[MACE-MPA-0 (machine-learned potential)] Ge3C (P3m1, trigonal): shear modulus (Hill average) = 36.21 GPa, Young's modulus (Hill average) = 94.64 GPa, elastic constant C11 = 114.7 GPa, elastic constant C12 = 52.68 GPa, elastic constant C13 = 58.38 GPa, elastic constant C33 = 186.4 GPa
[r2SCAN+D3(BJ)] Sn5MgO6 (P4mm, tetragonal), 4 GPa: lattice constant a = 3.781 Å, lattice constant c = 13.12 Å, density = 6.319 g/cm³, mean distance to the nearest neighbour = 2.136 Å
[DFT-PBE] IrRh2Co9 (P-62m, hexagonal), biaxially strained by +2.25% in the (0001) plane, cell otherwise fixed (remark: doubtful: the average over energy may be far from the value at the Fermi level itself, and can even change the other way): density of states within about 0.4 eV of the Fermi level = 1.171 states/eV per atom
[CHGNet 0.3.0 (machine-learned potential)] Li2TaNbO6 (Pmm2), +1.2% shear strain between [010] and [001]: energy relative to the unstrained cell = 0.149 meV/atom, shear stress = 0.319 GPa
[Tersoff (force field)] SiGe3 (P-4m2, tetragonal), ε_biax = -3% in the (001) plane: volume = 21.1 Å³/atom
[DFT (r2SCAN)] Ag2Nb3S6Te (Amm2, orthorhombic), ε_biax = +3% in the (001) plane: volume = 20.6 Å³/atom
[DFT (LDA)] Ir2Cu (I4/mcm, tetragonal): density of states within about 0.2 eV of the Fermi level = 1.496 states/eV per atom
[AM05] Ge2SeTe (P4/mmm, tetragonal) (remark: without LO-TO splitting): highest zone-center phonon = 96 cm-1
[DFT-PBEsol] Al3GaO6 (R3, rhombohedral): density = 4.631 g/cm³, mean distance to the nearest neighbour = 1.873 Å, lattice constant a = 4.832 Å, lattice constant c = 13.12 Å, mean distance from the Al site to its 6 nearest neighbours = 1.921 Å
[DFT (r2SCAN)] Ba2Si3Ge (Imm2, orthorhombic), under uniaxial strain of -1.5% in the [010] direction: density of states within about 0.2 eV of the Fermi level = 0.304 states/eV per atom
[DFT (LDA)] InGaSeTe (R3m, rhombohedral) (remark: doubtful: the gap is so narrow that the bands may be crossed or inverted): computed band gap = 0.10 eV
[DFT-PBEsol] anatase HfO2 (I41/amd, tetragonal), ε_biax = -0.5% in the (001) plane: lowest optical phonon at the zone centre (negative if imaginary) = 117.5 cm⁻¹
[AM05] AlSc3O6 (R3, rhombohedral), under uniaxial strain of +3% in the [0001] direction (remark: doubtful): hole mass (harmonic mean over directions) = 2.140 m_e
[DFT-PBE] WTa3Si4 (Pmm2): formation energy = -0.21 eV/atom
[DFT-PBE] TaAl (P-6m2, hexagonal): volume = 17.2 Å³/atom
[DFT-PBEsol] SrScSn2Si2 (Amm2, orthorhombic), ε_biax = -1.5% in the (001) plane: volume = 22.4 Å³/atom
[LDA+U] BaSnO3 (I4/m, tetragonal): electron effective mass = 0.35 m_e [observed: BaSnO3 (phase not stated): electron mass = 0.19 m_e (film, La-doped, extrapolated to conduction band minimum, IR spectroscopy and ellipsometry)]
[PBEsol+SOC] SrBaZr2O6 (Amm2, orthorhombic): computed band gap = 3.18 eV
[DFT (LDA)] anti-CdI2-type Ti2O, ε_biax = +1% in the (0001) plane: density of states within about 0.2 eV of the Fermi level = 0.357 states/eV per atom, energy relative to the unstrained cell = 2.650 meV/atom, mean in-plane stress, positive in tension = 3.598 GPa
[MACE-MPA-0 (machine-learned potential)] NaBiS2 (C2/m, monoclinic): energy relative to the I41/amd order = -26.68 meV/atom
[DFT-PBEsol] HfTi (C2, monoclinic): lattice constant a = 9.420 Å, lattice constant b = 5.162 Å, lattice constant c = 5.655 Å, density = 9.836 g/cm³, mean distance to the nearest neighbour = 2.861 Å, β of the conventional cell = 123.5 °
[GFN1-xTB (tight binding)] hexagonal diamond Sn (P63/mmc): lowest optical phonon at the zone centre (negative if imaginary) = 22.23 cm⁻¹
[DFT-PBE] MnNiP2S6, sheet: ionization potential = 5.30 eV
[MACE-MPA-0 (machine-learned potential)] Mn2FePtPd4 (Pmm2, orthorhombic) (remark: not the ground state; without LO-TO splitting): highest zone-center phonon = 225 cm-1